Calculated properties

Formula & Space group & Case & Method & Remark & Energy relative to the ferromagnetic start [meV per Co atom] \\
\hline
TaNbCo4 & F-43m & no spin & rSCAN & doubtful: it includes the strain energy of another functional's geometry & 58.79 \\
tetragonal Co$_{3}$Pd$_{2}$ & I4/mmm & AFM, alternating (100) planes & DFT-LDA & doubtful: it includes the strain energy of another functional's geometry & 134.7 \\
tetragonal LiSr$_{2}$CoN$_{2}$ & P4$_{2}$/mnm & treated as non-magnetic & DFT-LDA & doubtful: it includes the strain energy of another functional's geometry & 299.7 \\
orthorhombic K$_{2}$CoSe$_{2}$ & Ibam & AFM, alternating (001) planes & RPBE & doubtful: it includes the strain energy of another functional's geometry & -73.16 \\
tetragonal CoAgAl$_{2}$ & P4/mmm & treated as non-magnetic & WC & doubtful: it includes the strain energy of another functional's geometry & 23.35 \\
trigonal LiCdCoF$_{6}$ & P$\bar{3}$1c & treated as non-magnetic & LDA+U & doubtful: it includes the strain energy of another functional's geometry & -661.4 \\
cubic Co$_{2}$Si & Fm$\bar{3}$m & AFM, alternating (110) planes & r2SCAN meta-GGA & doubtful: it includes the strain energy of another functional's geometry & 5.97 \\
rhombohedral CoAg$_{2}$Al$_{2}$ & R$\bar{3}$m & treated as non-magnetic & DFT-LDA & doubtful: it includes the strain energy of another functional's geometry & 0.08 \\
Sr3MgCoO6 & R-3c & spins alternating (0001) planes & r2SCAN meta-GGA & doubtful: it includes the strain energy of another functional's geometry & 9.54 \\
cubic Co$_{3}$CdN & Pm$\bar{3}$m & treated as non-magnetic & DFT (PBEsol) & - & 43.33 \\
Co4N & Pm-3m & no spin & DFT (PBE) & doubtful: it includes the strain energy of another functional's geometry & 242.6 \\
alpha-CoSO$_{4}$ & - & treated as non-magnetic & r2SCAN+rVV10 & doubtful: it includes the strain energy of another functional's geometry & 1597 \\
CoCO3 & R-3c & no spin & DFT-LDA & - & 168.6 \\
orthorhombic CoPd & Pmm2 & treated as non-magnetic & SCAN & doubtful: it includes the strain energy of another functional's geometry & 903.5 \\
rhombohedral Ag$_{3}$Co$_{3}$Sn$_{2}$ & R3m & treated as non-magnetic & DFT (PBEsol) & doubtful: it includes the strain energy of another functional's geometry & 29.72 \\
tetragonal ordered Co$_{2}$Sb$_{0.75}$As$_{0.25}$ & P4mm & treated as non-magnetic & DFT (PBEsol) & - & 29.72 \\